r²SCAN run on Rh1 Sn1 Zr1 (No. 189) finished: crystal density = 9.10 g cm⁻³, energy above the convex hull of competing phases = 13 meV atom⁻¹, E_coh per atom = 5.62 eV/atom, density of states at the Fermi level = 0.22 per eV per atom
r²SCAN run on Fe2 Si1 Ta1 (No. 225) finished: ΔEf = -0.29 eV/atom
the RPA on formation and cohesion (on PBEsol's orbitals) run on full-Heusler Li₂CaSn (remark: from white Sn) finished: RPA energy of formation ΔEf = -0.55 eV/atom
r²SCAN+rVV10 run on Be1 Rb1 S4 V1 (No. 82) finished: net magnetization = 0.00 μB per atom
r²SCAN run on Hg1 In2 K2 O5 (No. 2) finished: crystal density = 6.33 g cm⁻³, energy above the convex hull of competing phases = 5 meV atom⁻¹, E_coh per atom = 3.65 eV/atom
r²SCAN run on B3 C3 Lu1 (No. 167) finished: theoretical E_gap = 0.00 eV
r²SCAN run on K1 Li3 Te2 (No. 129) finished: ΔEf = -1.23 eV/atom
HSE run on Cl5 Hg1 Rb3 (No. 225) finished: theoretical lowest direct bandgap = 4.17 eV